DFT results

transition-state theory on rev-vdW-DF2//r2SCAN+rVV10 gives HfCl4 adsorbed on a full inhibitor layer of (dimethylamino)trimethylsilane (bound by SiMe3(NMe2) + H* → SiC3H9* + C2H7N; 2.8 per nm²), less one molecule per cell, on amorphous SiO2 surface with an OH density of 4.1 nm⁻² (simulation cell cross-section 1.45 nm²) (remark: not checked against measurements; one patch of a glass that a learned potential made; the slab has a lower form; with estimated vibrations) an Arrhenius Ea for molecular desorption at 250 °C of 0.68 eV, a log10(k_des/s⁻¹) for molecular desorption at 150 °C of 9.2, a log10(k_des/s⁻¹) for molecular desorption at 250 °C of 10.8 and a log10(k_des/s⁻¹) for molecular desorption at 350 °C of 11.9.

transition-state theory on r2SCAN+rVV10 gives MoCl5 adsorbed on a full inhibitor layer of diethyl sulfide (bound by Et2S → C2H5S* + C2H5*; 2.7 per nm²) on clean W(110) (simulation cell cross-section 1.48 nm²) (remark: not checked against measurements; the inhibitors move aside, over an unknown barrier; with estimated vibrations) an Arrhenius Ea for molecular desorption at 400 °C of 3.88 eV, a log10 of the pre-exponential for desorption of the adsorbed molecule without reaction, in s⁻¹, at 400 °C of 18.7, a log10(k_des/s⁻¹) for molecular desorption at 250 °C of -18.8, a log10(k_des/s⁻¹) for molecular desorption at 400 °C of -10.4 and a log10(k_des/s⁻¹) for molecular desorption at 550 °C of -5.1.

transition-state theory on optB88-vdW//r2SCAN+rVV10 predicts that (cyclopentadienyl)trimethoxohafnium adsorbed on a full inhibitor layer of acetic acid (bound by AcOH + NH2* → C2H3O2* + NH3; 4.3 per nm²), less one molecule per cell, on a-Si3N4 with 4.3 NH2/nm² and 4.3 NH/nm² (simulation cell cross-section 1.16 nm²) (remark: not checked against measurements; one patch of a glass that a learned potential made; the slab has a lower form; with estimated vibrations) has an Arrhenius Ea for molecular desorption at 250 °C of 1.12 eV, a log10(k_des/s⁻¹) for molecular desorption at 150 °C of 4.9, a log10(k_des/s⁻¹) for molecular desorption at 250 °C of 7.5 and a log10(k_des/s⁻¹) for molecular desorption at 350 °C of 9.2.

transition-state theory on r2SCAN+rVV10 predicts that HfCl4 adsorbed on a full inhibitor layer of methanethiol (bound by MeSH → CH3S* + ½ H2; 6.3 per nm²), less one molecule per cell, on clean Ru(0001) (simulation cell cross-section 1.57 nm²) (remark: not checked against measurements; with estimated vibrations) has an Arrhenius Ea for molecular desorption at 250 °C of 1.84 eV, a log10 of the pre-exponential for desorption of the adsorbed molecule without reaction, in s⁻¹, at 250 °C of 17.6, a log10(k_des/s⁻¹) for molecular desorption at 150 °C of -4.4, a log10(k_des/s⁻¹) for molecular desorption at 250 °C of -0.2 and a log10(k_des/s⁻¹) for molecular desorption at 350 °C of 2.7.

transition-state theory on HSE06-D3(BJ)//r2SCAN+rVV10 gives bis(ethylbenzene)molybdenum adsorbed on a full inhibitor layer of bis(dimethylamino)dimethylsilane (bound by SiMe2(NMe2)2 + H* → SiC4H12N* + C2H7N; 1.8 per nm²), less one molecule per cell, on amorphous Al2O3 with 7.2 OH per nm² (1.11 nm² cell) (remark: not checked against measurements; crowded by its periodic images; one patch of a glass that a learned potential made; the slab has a lower form; with estimated vibrations) an Arrhenius Ea for molecular desorption at 250 °C of 1.32 eV, a log10(k_des/s⁻¹) for molecular desorption at 150 °C of 2.7, a log10(k_des/s⁻¹) for molecular desorption at 250 °C of 5.8 and a log10(k_des/s⁻¹) for molecular desorption at 350 °C of 7.8.